First-principles data

CCSD(T)//ωB97X-D3(BJ) gives the gas-phase dissociative ionization e⁻ + RuEt(CO) → RuEt + CO⁺ + 2 e⁻ (remark: not checked against measurements; a species has a lower, rearranged form) a thermochemical threshold energy at 0 K of 16.38 eV.
ωB97M-V//ωB97X-D3(BJ) predicts that the gas-phase dissociative electron attachment e⁻ + WF5(OSiMe3) → WF5⁻ + OSiMe3 (remark: not checked against measurements) has a thermochemical threshold energy at 0 K of 2.21 eV.
r²SCAN-D4//ωB97X-D3(BJ) gives the gas-phase dissociative ionization e⁻ + GeMe(CF3) → GeMe⁺ + CF3 + 2 e⁻ (remark: not checked against measurements) a thermochemical threshold energy at 0 K of 9.73 eV.
r²SCAN-D4//ωB97X-D3(BJ) predicts that the gas-phase dissociative ionization e⁻ + Se(vinyl)Cl → SeCl⁺ + C2H3 + 2 e⁻ (remark: not checked against measurements) has a thermochemical threshold energy at 0 K of 12.14 eV.
CCSD(T)//ωB97X-D3(BJ) predicts that the gas-phase dissociative electron attachment e⁻ + NbMe3 → NbMe2⁻ + CH3 (remark: not checked against measurements; a ground state's spin is unsure) has a thermochemical threshold energy at 0 K of 2.15 eV.
ωB97M-V//ωB97X-D3(BJ) gives the gas-phase dissociative ionization e⁻ + 2-C5F8 → C2F5 + CF3CC⁺ (rearranged) + 2 e⁻ (parent molecule: octafluoro-2-pentyne) a thermochemical threshold energy at 0 K of 15.14 eV.
ωB97M-V//ωB97X-D3(BJ) predicts that the gas-phase DEA channel SnF₂(OH)₂ + e⁻ → SnF₂(OH) + OH⁻ (remark: not checked against measurements) has a thermochemical threshold energy at 0 K of 1.95 eV.
ωB97M-V//ωB97X-D3(BJ) predicts that electron-impact dissociative attachment of GeCl₂(PH₃) gas forming GeCl(PH₃) and Cl⁻ (remark: not checked against measurements) has a thermochemical threshold energy at 0 K of 0.36 eV.
PBE0-D3(BJ)//ωB97X-D3(BJ) gives the electron-attachment-induced fragmentation of vapor-phase Ta(CF₃)Cl₄ into Ta(CF₃)Cl₃⁻ and neutral Cl (remark: not checked against measurements) a thermochemical threshold energy at 0 K of 1.50 eV.
ωB97M-V//ωB97X-D3(BJ) predicts that the gas-phase DEA reaction CF₃CF=CHF + e⁻ → CF₃CFCF + H⁻ (parent molecule: (Z)-1,2,3,3,3-pentafluoropropene) (remark: not checked against measurements) has a thermochemical threshold energy at 0 K of 4.22 eV.
B2GP-PLYP-D3(BJ)//ωB97X-D3(BJ) gives the electron-attachment-induced fragmentation of vapor-phase SiClBrI₂ into SiClI₂⁻ and neutral Br (remark: not checked against measurements) a thermochemical threshold energy at 0 K of 0.55 eV.
PBE0-D3(BJ)//ωB97X-D3(BJ) gives electron-impact dissociative attachment of IrOF gas forming IrF and O⁻ (remark: not checked against measurements; includes a large, rough spin-orbit shift) a thermochemical threshold energy at 0 K of 4.26 eV.
r²SCAN-D4//ωB97X-D3(BJ) predicts that the gas-phase ion-pair formation e⁻ + SiF2(OSiMe3) → SiF(OSiMe3)⁺ + F⁻ + e⁻ (remark: not checked against measurements) has a thermochemical threshold energy at 0 K of 10.30 eV.
B2GP-PLYP-D3(BJ)//ωB97X-D3(BJ) gives the polar dissociation of an isolated Pt(C₂H₄)(CO)₂ molecule to Pt(C₂H₄)(CO)⁻ and CO⁺ by electron impact (remark: not checked against measurements) a thermochemical threshold energy at 0 K of 14.75 eV.
B2GP-PLYP-D3(BJ)//ωB97X-D3(BJ) gives the gas-phase ion-pair formation e⁻ + Mg(NH2)(NEt2) → Mg(NH2)⁻ + NEt2⁺ (rearranged) + e⁻ (remark: not checked against measurements) a thermochemical threshold energy at 0 K of 7.15 eV.
PBE0-D3(BJ)//ωB97X-D3(BJ) predicts that Cl⁻ formation from gaseous TiF₂Cl₂ by electron-induced ion-pair dissociation, leaving TiF₂Cl⁺ (remark: not checked against measurements) has a thermochemical threshold energy at 0 K of 9.64 eV.
CCSD(T)//ωB97X-D3(BJ) predicts that the gas-phase ion-pair formation e⁻ + ZrCpH2 → ZrH2⁺ + Cp⁻ + e⁻ (remark: not checked against measurements) has a thermochemical threshold energy at 0 K of 10.02 eV.
ωB97M-V//ωB97X-D3(BJ) predicts that the gas-phase DEA channel ZrF₄(py) + e⁻ → F⁻ + ZrF₃(py) (py: pyridine) (remark: not checked against measurements) has a thermochemical threshold energy at 0 K of 3.29 eV.
r²SCAN-D4//ωB97X-D3(BJ) gives the electron-attachment-induced fragmentation of vapor-phase AsFCl into AsF⁻ and neutral Cl (remark: not checked against measurements) a thermochemical threshold energy at 0 K of 2.42 eV.
B2GP-PLYP-D3(BJ)//ωB97X-D3(BJ) predicts that the gas-phase ion-pair formation e⁻ + GeMe(SiH3) → GeMe⁺ + SiH3⁻ + e⁻ (remark: not checked against measurements) has a thermochemical threshold energy at 0 K of 8.10 eV.
CCSD(T)//ωB97X-D3(BJ) gives Cl⁺ fragment ion production via e⁻ + InCl₂(NSi₂H₆) → InCl(NSi₂H₆) + Cl⁺ + 2e⁻ in the gas phase (remark: not checked against measurements) a thermochemical threshold energy at 0 K of 16.69 eV.
r²SCAN-D4//ωB97X-D3(BJ) predicts that the gas-phase dissociative ionization e⁻ + HfCl4(NCMe) → HfCl3(NCMe)⁺ + Cl + 2 e⁻ (NCMe: acetonitrile) (remark: not checked against measurements) has a thermochemical threshold energy at 0 K of 10.53 eV.
PBE0-D3(BJ)//ωB97X-D3(BJ) predicts that the gas-phase ion-pair formation e⁻ + [InI3]2 → InI3⁺ + InI3⁻ + e⁻ (remark: not checked against measurements) has a thermochemical threshold energy at 0 K of 7.69 eV.
PBE0-D3(BJ)//ωB97X-D3(BJ) predicts that O⁺ fragment ion production via e⁻ + MoO₂Cl(NH₂) → MoOCl(NH₂) + O⁺ + 2e⁻ in the gas phase (remark: not checked against measurements; a ground state's spin is unsure) has a thermochemical threshold energy at 0 K of 20.09 eV.
PBE0-D3(BJ)//ωB97X-D3(BJ) predicts that the gas-phase dissociative ionization e⁻ + PH2(vinyl) → PH2 + C2H3⁺ + 2 e⁻ (remark: not checked against measurements) has a thermochemical threshold energy at 0 K of 12.06 eV.
PBE0-D3(BJ)//ωB97X-D3(BJ) gives the gas-phase dissociative electron attachment e⁻ + GaMe2(hfac) → GaMe2 + hfac⁻ (hfac: hexafluoroacetylacetonato) (remark: not checked against measurements) a thermochemical threshold energy at 0 K of 0.82 eV.
B2GP-PLYP-D3(BJ)//ωB97X-D3(BJ) gives the gas-phase dissociative electron attachment e⁻ + ScH(OMe)2 → ScH(OMe) + OCH3⁻ (remark: not checked against measurements) a thermochemical threshold energy at 0 K of 3.65 eV.
ωB97M-V//ωB97X-D3(BJ) predicts that the gas-phase ion-pair formation e⁻ + AsClBr → AsCl⁺ + Br⁻ + e⁻ (remark: not checked against measurements) has a thermochemical threshold energy at 0 K of 8.18 eV.
B2GP-PLYP-D3(BJ)//ωB97X-D3(BJ) gives the gas-phase dissociative electron attachment e⁻ + SiF(OH)2 → SiF(OH)⁻ + OH (remark: not checked against measurements) a thermochemical threshold energy at 0 K of 3.50 eV.
B2GP-PLYP-D3(BJ)//ωB97X-D3(BJ) predicts that the gas-phase ion-pair formation e⁻ + Si(NMe2)(OMe)3 → Si(NMe2)(OMe)2⁺ + OCH3⁻ + e⁻ (remark: not checked against measurements) has a thermochemical threshold energy at 0 K of 9.27 eV.
ωB97M-V//ωB97X-D3(BJ) predicts that electron ionization of gaseous MgF(OH) with neutral loss of MgF to leave OH⁺ and 2 free electrons (remark: not checked against measurements) has a thermochemical threshold energy at 0 K of 17.63 eV.
CCSD(T)//ωB97X-D3(BJ) gives the reaction MoF₄Cl₂(g) + e⁻ → MoF₃Cl₂⁺(g) + F(g) + 2e⁻ (remark: not checked against measurements; some of this molecule's thresholds have a large triples correction) a thermochemical threshold energy at 0 K of 12.77 eV.